{"compound": "Cu", "space_group": "Fm3̄m", "system": "Ni_Cu-O_i pair, 108 atoms in the defect-free supercell", "method": "RPBE on rescaled r2SCAN geometries", "remark": "not checked against measurements; only an order of magnitude, with no vibrational entropy", "log10 of the equilibrium association constant K = [XY]/([X][Y]) in dilute solution at 100 °C (pair and free-solute concentrations per host atom)": 1.5, "log10 of the equilibrium association constant K = [XY]/([X][Y]) in dilute solution at 400 °C (pair and free-solute concentrations per host atom)": 1.2}